amorphous In-Zn oxide (In:Zn = 5:1), In atom (bonded to 5 O; 3.50 Å from the defect) at interstitial H (charge -1; as H on metal; nearest metals In at 1.9 Å, In at 2.0 Å, In at 2.2 Å, In at 3.2 Å and Zn at 3.3 Å) by r²SCAN (remark: not checked against measurements; a learned potential made the glass; usually not the lowest form at this charge; without the cell's charged background, about 0.2 eV higher per unit of positive charge; with the core hole its sign may differ) -> ΔE$_{B}$(In 1s, initial state) with respect to the pristine-film In average 0.19 eV, In 1s binding energy shift without final-state effects, relative to the same atom in the absence of the defect 0.10 eV
amorphous In-Zn oxide (In:Zn = 2:1), Zn atom (bonded to 4 O; 3.37 Å from the defect) at an O vacancy (charge 0; the missing O was bonded to 3 In; nearest metals In at 1.4 Å, In at 2.1 Å, In at 2.4 Å, In at 3.3 Å and In at 3.3 Å) by LAK on r2SCAN geometries (remark: such values missed their lab check; a learned potential made the glass) -> ⁶⁷Zn quadrupole coupling constant (C_Q) 9.9 MHz
gaseous SnMe2I, name: iododimethyltin by ωB97X-D3(BJ) -> zero-point energy E$_{ZP}$ 1.977 eV
amorphous In-Ga mixed oxide with a molar In-to-Ga ratio of 1:1, In atom (bonded to 5 O; 3.99 Å from the defect) at interstitial H (charge -1; as a hydroxyl; nearest metals Ga at 2.3 Å, In at 2.5 Å, In at 2.8 Å, In at 3.1 Å and In at 3.4 Å) by r²SCAN (remark: not checked against measurements; a learned potential made the glass; metals trap two of the electrons, and in HSE06 such forms are almost never as stable as charge +1; includes a lasting rearrangement of the glass; without the cell's charged background, about 0.2 eV higher per unit of positive charge; with the core hole its sign may differ) -> ΔE$_{B}$(In 1s, initial state) with respect to the pristine-film In average -0.29 eV, In 1s binding energy shift without final-state effects, relative to the same atom in the absence of the defect 0.20 eV
gas-phase dissociative ionization e⁻ + SnMe3(acac) → SnMe2(acac) + CH3⁺ + 2 e⁻, acac: acetylacetonato by B2GP-PLYP-D3(BJ)//ωB97X-D3(BJ) (remark: not checked against measurements) -> thermochemical threshold at 0 K 12.54 eV
bond-breaking step that turns adsorbed Hf(NH$_{3}$)Br$_{4}$ into adsorbed Hf(NH$_{3}$)Br$_{3}$ plus bromine adatom on Hf/N-terminated HfN(100) by harmonic transition-state theory on optB88-vdW//rev-vdW-DF2 (remark: the same calculation in rev-vdW-DF2 missed its lab check on barriers; the program warned about an electronic state) -> log10(k$_{1}$/s⁻¹), forward step, T = 200 °C 5.3, log10(k$_{1}$/s⁻¹), forward step, T = 300 °C 6.6, log10(k$_{1}$/s⁻¹), forward step, T = 400 °C 7.5, log10(k$_{rev}$/s⁻¹) at 300 °C, per site at unit coverages 10.6
hydroxylated monoclinic ZrO2(-111), with 4.5 bridging OH per nm², (cyclopentadienyl)trimethoxohafnium adsorbed, 1.33 nm² cell by transition-state theory on HSE06-D3(BJ)//r2SCAN+rVV10 (remark: not checked against measurements; includes a rearrangement of the surface) -> E$_{a}$(molecular desorption, 250 °C) in the Arrhenius rate law 3.63 eV, decadic logarithm of the molecular desorption rate constant in s⁻¹ at 150 °C -19.5, decadic logarithm of the molecular desorption rate constant in s⁻¹ at 250 °C -11.2, decadic logarithm of the molecular desorption rate constant in s⁻¹ at 350 °C -5.6, decadic logarithm of the molecular desorption rate constant in s⁻¹ at 450 °C -1.5
free pair of neutral oxygen and iron atoms, lowest electronic state found, the interaction energy over the bare nuclei's repulsion by scalar-relativistic r2SCAN (remark: not checked against measurements) -> interatomic screening function at 0.125 Å separation 0.423, interatomic screening function at 0.15 Å separation 0.368, interatomic screening function at 0.2 Å separation 0.279, interatomic screening function at 0.25 Å separation 0.215, interatomic screening function at 0.3 Å separation 0.171, interatomic screening function at 0.35 Å separation 0.139
Zr–O bond cleavage in Zr(OH)$_{3}$-OZr(OH)$_{3}$ (a cluster model of ZrO$_{2}$) by H$_{2}$O$_{2}$ in aqueous solution with the reagent's O–O bond left intact, 3 further explicit waters, etchant at 1 mol/L, a path on which the metal first binds the new group by r2SCAN-D4/SMD//B3LYP-D4 (remark: this method missed its lab check; the metal has fewer neighbors than in many solids, so may react far more easily than its film; the metal may hold too few waters; ωB97M-V's barriers on metals are below measured ones; forms with a further bridge, which can be much lower, were left out) -> ΔG‡ at 25 °C (maximum rise in G from the reactants or any prior minimum) 56.8 kJ/mol, log10 k (Eyring, per bond, k in s⁻¹, 25 °C, 1 M etchant) 2.8
gallium monoarsenide, Au$_{Ga}$ center, charge -2, no free-carrier scattering, 1e20 defects/cm³ by PBEsol (partly with r2SCAN force constants) + T-matrix and Boltzmann transport (remark: the same calculation in r2SCAN missed its lab check on dopants that give free carriers; from a small supercell, whose images affect the defect strongly) -> average mass-only phonon-defect scattering rate at 0.5 THz 0.051 ns⁻¹, average mass-only phonon-defect scattering rate at 1 THz 1.6 ns⁻¹, average mass-only phonon-defect scattering rate at 1.5 THz 54 ns⁻¹, average mass-only phonon-defect scattering rate at 2 THz 39 ns⁻¹, average mass-only phonon-defect scattering rate at 3 THz 23 ns⁻¹, average mass-only phonon-defect scattering rate at 4 THz 14 ns⁻¹
the gas-phase abstraction Ru(CH3)Cp(CO)2 + H → Ru(CH2)Cp(CO)2 + H2 by ωB97X-D3(BJ) -> length of the first reactant's carbon–hydrogen bond undergoing reaction 1.10 Å, MBO(C–H) for the reacting bond in the first reactant 0.96, Ru Hirshfeld charge (first reactant) 0.33 e, partial charge on the reacting carbon atom of the first reactant (Hirshfeld) -0.25 e
amorphous In-Zn oxide (In:Zn = 1:3), O atom (neighbours Zn at 1.94 Å (which has 4 O), Zn at 1.98 Å (4 O), Zn at 2.08 Å (4 O), In at 2.13 Å (3 O); 4.25 Å from the defect) at an O vacancy holding one H (charge 0; as H on metal; the missing O was bonded to 2 In and 2 Zn; nearest metals Zn at 2.0 Å, In at 2.1 Å, In at 2.4 Å, Zn at 3.0 Å and Zn at 3.1 Å) by LAK on r2SCAN geometries (remark: not checked against measurements; a learned potential made the glass; this form is never the stable one in HSE06) -> ¹⁷O isotropic hfcc -40.1 MHz, oxygen-17 principal hyperfine parameter A of smallest magnitude -28.3 MHz, oxygen-17 principal hyperfine parameter A of intermediate magnitude -28.4 MHz, principal ¹⁷O hyperfine coupling constant of largest magnitude -63.7 MHz
HCl adsorbed on bare Ni(111), coverage 1.20 per nm², intact by RPBE (remark: the same calculation in r2SCAN+rVV10 missed its lab check; at best metastable, as a reacted form is lower in r2SCAN+rVV10) -> adsorption energy E$_{ads}$ (negative = exothermic) -0.03 eV
a-InGaZnO$_{4}$ at a low density of 4.75 g/cm³, Ga atom (bonded to 5 O at 1.86 to 2.17 Å), defect-free, quenched sample 7 by HSE06 on r2SCAN geometries (remark: such values missed their lab check; a learned potential made the glass) -> ⁷¹Ga NMR quadrupolar coupling parameter C_Q 14.4 MHz
gaseous chlorodimethylaluminium dimer ([AlMe2Cl]2), C atom (bonded to 3 H and Al; one of 4 alike), isolated molecule by r2SCAN on r2SCAN+rVV10 geometries -> Bader effective charge of carbon in the ground state -0.76 e, final-state Bader charge of C, including the core-hole charge -1.38 e
dissociative electron capture by VCl to give V + Cl⁻ in the gas phase by B2GP-PLYP-D3(BJ)//ωB97X-D3(BJ) (remark: not checked against measurements; a ground state's spin is unsure) -> thermochemical threshold at 0 K 0.67 eV
amorphous indium gallium zinc oxide with an atomic ratio of In:Ga:Zn = 5:1:6, Zn atom (neighbours O at 1.88, 1.90 and 1.92 Å; nearest metal Zn at 3.00 Å; 2.13 Å from the defect) at an O vacancy (charge +1; the missing O was bonded to 1 In, 1 Ga and 1 Zn; nearest metals Ga at 1.8 Å, Zn at 2.1 Å, In at 2.4 Å, Zn at 3.3 Å and Zn at 3.8 Å) by HSE06 on r2SCAN geometries (remark: not checked against measurements; a learned potential made the glass; it may ionize in a larger cell; the isotropic part lacks core polarization; this form is never the stable one in HSE06) -> isotropic HFCC of ⁶⁷Zn 20.6 MHz, principal ⁶⁷Zn hyperfine coupling constant of smallest magnitude 17.1 MHz, ⁶⁷Zn hyperfine principal value (intermediate in magnitude) 17.9 MHz, ⁶⁷Zn hyperfine tensor eigenvalue of greatest magnitude 26.9 MHz
fluorinated silica glass (SiOF) at 7 at.% F (simulated as Si$_{36}$F$_{8}$O$_{68}$), one Ne atom, at one cell's lowest site, centred 3.12 Å from the nearest atom of the undisturbed glass, closest contact Ne to F 3.14 Å by rev-vdW-DF2 on r2SCAN+rVV10 geometries (remark: not checked against measurements; the glass is a bond-switching model) -> insertion energy (from the gas phase, negative when bound) -0.10 eV
the gas-phase reaction InPhCl2 → InCl2 + Ph by a collision-limit estimate on r2SCAN-D4//PBE0-D3(BJ) (remark: not checked against measurements) -> common logarithm of an upper bound on the high-pressure-limit rate constant in s⁻¹ at 200 °C -10.5, common logarithm of an upper bound on the high-pressure-limit rate constant in s⁻¹ at 300 °C -5.3, common logarithm of an upper bound on the high-pressure-limit rate constant in s⁻¹ at 400 °C -1.6
the aqueous reaction NH2OH + Si(OH)2(SiH3)2 → Si(OH)2(ONH2)(SiH3) + SiH4, undissociated molecules at 1 mol/L in pure water, no explicit solvent by PBE0-D3(BJ)/SMD//B3LYP-D4 (remark: checked against only a few measurements) -> Gibbs free energy change for the reaction at 25 °C -93.1 kJ/mol
CH$_{3}$OH* → CH$_{3}$* + OH* on Co(0001) by rev-vdW-DF2 (remark: this method missed its lab check; the path may rise further; a lower path, on which other bonds change too, may exist; only an estimate, as no saddle converged) -> forward activation barrier from the adsorbed reactant 0.87 eV, E$_{TS}$ − E(gas-phase reactant) 0.30 eV
interstitial carbon impurity at the (110) twin plane of NiSi (MnP prototype), 1.47 solute atoms per nm² by r2SCAN + Landauer transport (remark: this method missed its lab check on pure metals' clean boundaries) -> change in specific resistance relative to the clean grain boundary 0.46 fΩ m², RA 1.63 fΩ m², mean electron reflectance 49.6 %, Landauer conductance divided by cross-sectional area 0.3052 ×10¹⁵ S/m²
α-beryllium monoxide, Zn$_{Be}$ center, charge -2, no free-carrier scattering, averaged over directions by PBEsol (partly with r2SCAN force constants) + T-matrix and Boltzmann transport (remark: the same calculation in r2SCAN missed its lab check on dopants that give free carriers; the defect's scattering is probably a little low) -> phonon thermal conductivity at 300 K and a defect density of 1 × 10¹⁷ cm⁻³ 369 W/(m·K), κ$_{L}$ at 300 K with 1 × 10¹⁸ defects/cm³ 357 W/(m·K), 300 K lattice thermal conductivity at a defect density of 1E19 cm-3 277 W/(m·K), k$_{ph}$ (300 K, defect conc. 1e20 cm⁻³) 108 W/(m·K), lattice thermal conductivity at 300 K for a defect concentration of 1 × 10²¹ cm⁻³ 27.7 W/(m·K)
gaseous Fe(CO)3(NMe3), name: tricarbonyl(trimethylamine)iron by ωB97M-V without VV10//ωB97X-D3(BJ) -> net dipole moment 6.50 D